Calculated properties

Task: estimate the r2SCAN result for Au on Al's site in wurtzite AlN (P63mc) (neutral, 2 unpaired electrons) (remark: rough, as its electronic state depends on the k-points).
Answer: Au–N distance to the 2 nearest N neighbors 2.12 angstrom, Au–N stretching force constant for the 2 nearest N neighbors 7.6 eV/Å², distance from Au to each of its 3rd to 4th closest N neighbors 2.19 angstrom and Au–N bond-stretching force constant k (3rd–4th closest N atoms) 4.5 eV/Å²